Formula; Symmetry; Case; Functional; Remark; DOS within ~0.2 eV of EF [states/eV per atom]
NiS2; Pnnm; (100) facet, film thickness 13.6 Å; SOGGA; -; 0.762
OsZrAs; P-62m; (10-10) facet, film thickness 5.7 Å; HSE; -; 0.466
Al4RhIr; C2/m; -; HSE; -; 0.147
SnIrLu; P-62m; (10-10) facet, film thickness 12.9 Å; r²SCAN; doubtful; 0.594